Computed values

Compound, Case, Method, Remark, Harmonic vibrational frequency [cm-1]
(2×1) phase of H-covered Si(001), "gain peak (mostly the scissor of BH2 bonded to two Ge) in the infrared difference spectrum (after less before, reacting groups only, field normal to the surface, 20 cm-1 line width) of the step BH3(g) + H* → BH2* + H2(g) (at a surface Ge atom next to Ge), cell area 2.4 nm²", r²SCAN+rVV10, the product may have lower forms, 1087